According to r2SCAN+rVV10, the band of the rock of NH2 bonded to Si (mixed with the antisymmetric Si-N stretch of NH bonded to two Si; 4 modes per cell) at the reacting site before the step N-H* + HfCl4 → N-HfCl3* + HCl on β-Si3N4(0001) surface terminated with 6.0 NH2 and 6.0 NH per nm² (1.5 nm² supercell) (remark: such values missed their lab check in r2SCAN+rVV10; less sure, as it couples to atoms that were held) has a harmonic wavenumber of the band's lowest mode of 871 cm-1 and a harmonic wavenumber of the band's highest mode of 899 cm-1. At the r2SCAN+rVV10 level, the band of the antisymmetric deformation of CH3 bonded to Ru and Si (the lower in wavenumber of 2 such; 2 modes per cell) at the reacting site after the step SiHMe3 → SiMe3* + H* on bare ruthenium (0001) substrate (1.0 nm² supercell) (remark: such values missed their lab check in r2SCAN+rVV10; the product may have lower forms) shows a harmonic wavenumber of the band's lowest mode of 1319 cm-1 and a harmonic wavenumber of the band's highest mode of 1336 cm-1.